Calculated properties

crystal	symmetry	system	method	result
Bi2Ca3NSc	#71	-	GGA-PBEsol	N(E) within ~0.4 eV of E_F 0.091 states/eV per atom
AgBHg2S4	#31	Cl incorporated on the S sublattice (site 3 of 3), site fraction 1/16	HSE	ΔE_sub 0.8 eV
Ca3Ni8In	R3m	neutral Ni vacancy (site 3 of 4), 36-atom cell	AM05	N(E) within ~0.4 eV of E_F 0.906 states/eV per atom
LuScB2O6	R-3	-	SCAN+rVV10	energy of mixing ΔE_mix (reference states: LuBO3 and ScBO3, both in space group R-3c) -2.010 meV per atom